Al4Cd3Se15Zn7 (Cm, monoclinic); DD-r2SCANH with spin-orbit coupling; calculated bandgap 2.99 eV
clinopyroxene O3SiZn (C2/c, monoclinic); HSE; calculated bandgap 5.55 eV
K2Na2TlHg2VS8 (P2); HSE; calculated bandgap 2.28 eV
BiGa2Mg3Pd6 (I4/mmm, tetragonal); r²SCAN; calculated bandgap 0.00 eV